First-principles data

optB88-vdW//rev-vdW-DF2 run on the reaction CHCCH* → CHC* + CH* on Ir(100) (remark: the same calculation in rev-vdW-DF2 missed its lab check) finished: activation barrier from the adsorbed reactant = 1.04 eV
RPBE//rev-vdW-DF2 run on the reaction SiCl* → Cl* + Si* on Ru/Si-terminated CsCl-type RuSi(110) precovered with 6.2 P per nm², 0.97 nm² cell (remark: the barrier may be too high, as the path starts above the reactants' lowest state; the surface itself rearranges) finished: activation barrier from the adsorbed reactant = 0.82 eV, energy of the transition state less that on the clean surface, both relative to the gas = 0.44 eV
rev-vdW-DF2 run on reaction Ru(chd)(CO)* → Ru(chd)* + CO* on Ru(10-11), chd: 1,3-cyclohexadiene (remark: this method missed its lab check; an adsorbate's ring lies on the surface, and has nearly left its metal; the barrier may be far too high, as the path may not begin at the reactant's lowest pose) finished: activation barrier from the adsorbed reactant = 0.57 eV
r2SCAN+rVV10//rev-vdW-DF2 run on SiF₂N(CH₃)₂(ads) → SiFN(CH₃)₂(ads) + F(ads) on CoSi₂(110) with mixed Co/Si termination (remark: the same calculation in rev-vdW-DF2 missed its lab check; the top lies below the separated reactants or products) finished: activation barrier from the adsorbed reactant = 0.69 eV
rev-vdW-DF2 run on dissociation of adsorbed N₂O into adsorbed N₂ and O on CH₂CHCH₂-precovered Mo(110) (2.7 CH₂CHCH₂ per nm²), periodic surface cell of 1.12 square nanometres (remark: this method missed its lab check on clean surfaces' barriers; an adsorbed state may be short-lived; it may split as it lands) finished: activation barrier from the adsorbed reactant = 0.00 eV
RPBE//rev-vdW-DF2 run on reaction Cu(Me-amd)* → Cu(CH3NC(CH2)NCH3)* + H* on Al/Cu-terminated θ-CuAl2(101), Me-amd: N,N'-dimethylacetamidinate finished: activation barrier from the adsorbed reactant = 1.77 eV, energy of the transition state relative to the gas-phase reactant = -1.64 eV
RPBE//rev-vdW-DF2 run on the reaction AlH2(CH2CHCH2)* → AlH2* + CH2CHCH2* on Al-terminated NiAl(100) (remark: the saddle has no imaginary mode on a rigid slab; the barrier may be too low, as DFT didn't follow the whole path) finished: activation barrier from the adsorbed reactant = 0.26 eV, energy of the transition state relative to the gas-phase reactant = -2.05 eV
optB88-vdW//rev-vdW-DF2 run on the reaction CHCCHCHO* → CHCHCCH* + O* on Pt(111) (remark: the same calculation in rev-vdW-DF2 missed its lab check) finished: activation barrier from the adsorbed reactant = 1.60 eV
rev-vdW-DF2 run on the reaction CH3CH2I* → C2H5* + I* on Rh(111) precovered with 3.0 PF3 per nm², 1.01 nm² cell (remark: this method missed its lab check on clean surfaces' barriers) finished: activation barrier from the adsorbed reactant = 0.58 eV, reverse activation barrier from the separately adsorbed products = 1.76 eV, energy of the transition state less that on the clean surface, both relative to the gas = 0.10 eV
optB88-vdW//rev-vdW-DF2 run on reaction SiO* → O* + Si* on Si-terminated Mo3Si(110) precovered with 11.8 O per nm², periodic surface cell of 1.35 square nanometres (remark: the same calculation in rev-vdW-DF2 missed its lab check on clean surfaces' barriers; the surface itself rearranges; the layer rearranges into a higher form than its reference, and a lower one may exist; the layer has a lower arrangement that the search missed; the barrier may be too high, as the path starts above the reactants' lowest state; the saddle has no imaginary mode on a rigid slab) finished: activation barrier from the adsorbed reactant = 1.43 eV
rev-vdW-DF2 run on the reaction SiH2Cl2* → SiHCl2* + H* on Si-terminated TaSi2(10-12) precovered with 17.7 Ta per nm², 1.53 nm² cell (remark: this method missed its lab check on clean surfaces' barriers; the surface itself rearranges; an adsorbed state may be short-lived; it may split as it lands; the layer has a lower arrangement that the search missed; the barrier may be far too high, as the path may not begin at the reactant's lowest pose; the saddle is mainly another motion than the bond's breaking; further bonds break past the saddle) finished: activation barrier from the adsorbed reactant = 2.66 eV
rev-vdW-DF2 run on elementary reaction WO₂Cl₂* → WOCl₂* + O* on Si-terminated WSi₂(112) (tetragonal phase) at a preadsorbed Si coverage of 14.5 nm⁻², periodic surface cell of 1.24 square nanometres (remark: this method missed its lab check on clean surfaces' barriers; the surface itself rearranges; the saddle has no imaginary mode on a rigid slab; the search may have missed a lower arrangement of the layer; the saddle is mainly another motion than the bond's breaking) finished: activation barrier from the adsorbed reactant = 0.77 eV
RPBE//rev-vdW-DF2 run on reaction Hf(CH3O)(MeCp)2(NH)* → Hf(MeCp)2(NH)* + CH3O* on Hf/N-terminated HfN(100) (remark: the barrier may be too low, as DFT didn't follow the whole path) finished: activation barrier from the adsorbed reactant = 0.38 eV
RPBE//rev-vdW-DF2 run on AlHCl(ads) → AlCl(ads) + H(ads) on Al-terminated D023-ZrAl₃(110) finished: activation barrier from the adsorbed reactant = 0.26 eV
optB88-vdW//rev-vdW-DF2 run on CHCHCH* → C₂H₂* + CH* on the Ni/Si-terminated NiSi(010) surface (b < a < c) (remark: the same calculation in rev-vdW-DF2 missed its lab check; the barrier may be too low, as DFT didn't follow the whole path) finished: activation barrier from the adsorbed reactant = 0.94 eV
optB88-vdW//rev-vdW-DF2 run on the reaction Ta((CH3)3CN)(HN(CH3)2)(N(CH3)2)2(NH)* → Ta((CH3)3CN)(N(CH3)2)2(NH)* + HN(CH3)2* on N-terminated ε-TaN(10-11) (remark: the same calculation in rev-vdW-DF2 missed its lab check; only an estimate, as no saddle converged) finished: activation barrier from the adsorbed reactant = 0.61 eV